Calculated properties

ZnGeS2 [R3m] / LDA / computed smallest direct gap 1.377 eV
monoclinic InB3N4 [Cm, No. 8], +1% (001) biaxial strain / r²SCAN / longest distance from N to its first shell of neighbours 1.616 Å / strain normal to the (001) plane -0.761 %
rhombohedral ordered Ga0.6Al0.4P0.2As0.8 [R3m, No. 160] / PBEsol0 / lowest optical phonon at the zone centre (negative if imaginary) 49.29 cm⁻¹
tetragonal Cs2CaMgP2 [P-4m2, No. 115] / PBEsol / elastic constant C13 14.86 GPa / elastic constant C33 32.21 GPa / elastic constant C44 11.51 GPa / Poisson's ratio (Hill average) 0.239 / longitudinal speed of sound in a polycrystal 3.587 km/s / transverse speed of sound in a polycrystal 2.102 km/s
monoclinic Ge3Si6C [Cm, No. 8], -1.5% [001] uniaxial strain / HISS / volume 18.3 Å³/atom
tetragonal Mg2SiO4 (magnesium orthosilicate) [I-42d, No. 122] / HSE06 (remark: doubtful: it includes the strain energy of another functional's geometry) / formation energy -2.93 eV/atom [experiment: Mg2SiO4 (forsterite, Pnma): formation enthalpy -2174.4 kJ/mol (298 K, assessed for consistency with phase equilibria)]
monoclinic Pt3TeS5 [Cm, No. 8], +1.5% [010] uniaxial strain / BEEF-vdW (remark: doubtful: it relaxed to a cell whose proportions differ from the given one's by over 8%) / energy relative to the unstrained cell 1.834 meV/atom / uniaxial stress, positive in tension 1.742 GPa
orthorhombic ordered In0.2Ga0.2Al0.6P [Imm2, No. 44] / GFN1-xTB (tight binding) / lowest optical phonon at the zone centre (negative if imaginary) 55.58 cm⁻¹
Al2PSb [Pmc21], +1% biaxial strain in the (001) plane / r²SCAN / volume 25.0 Å³/atom
trigonal Ti3SeO5 [P31m, No. 157] / GFN1-xTB (tight binding) (remark: doubtful: it relaxed to a cell whose proportions differ from the given one's by over 8%) / lowest optical phonon at the zone centre (negative if imaginary) -125.2 cm⁻¹
triclinic ordered Zn0.5Cd0.5N6 [P1, No. 1] / PBEsol / hole mass (harmonic mean over directions) 2.926 m_e / shear modulus (Hill average) 5.61 GPa / Young's modulus (Hill average) 14.92 GPa / highest zone-centre vibration of the computed cell 2211 cm⁻¹ / Poisson's ratio (Hill average) 0.331 / longitudinal speed of sound in a polycrystal 2.868 km/s
cubic NbVTa2 [Fm-3m, No. 225] / rev-vdW-DF2 / formation energy 0.05 eV/atom